Simulation summary

Calculations on a free-standing [100] NW (diameter 0.93 nm) of Mo2 N1 [I4₁/amd, No. 141] (24 atoms/cell, cell formula Mo₁₆N₈) with PBEsol on rescaled r2SCAN geometries (remark: not checked against measurements) yield an energy per atom relative to the bulk crystal at 0 K of 0.808 eV per atom and an excess energy per unit nominal surface area at 0 K of 2.54 J m⁻². Calculations on a free-standing [110] NW (diameter 0.94 nm) of Al3 Ti1 [I4/mmm, No. 139] (D022, Al₁₈Ti₆ per repeat unit, i.e. 24 atoms) with r²SCAN (remark: not checked against measurements; magnetic here, unlike the bulk, perhaps spuriously) yield an energy per atom relative to the bulk crystal at 0 K of 0.754 eV per atom and an excess energy per unit nominal surface area at 0 K of 1.82 J m⁻².